Computed values

C₆H₅NS₃ (space group P2₁/m), P = 1 GPa; r2SCAN+D3(BJ); electron band mass: 1.60 m₀
Ga1 S2 Sc4 Se1 (space group P2/m); r²SCAN; unit cell dimension a: 6.609 angstrom; unit-cell parameter b: 3.708 angstrom; unit-cell edge length c: 6.624 angstrom; ρ: 4.242 g/cm^3; average nearest-neighbour interatomic distance: 2.648 angstrom; lattice parameter β (conventional cell): 108.8 °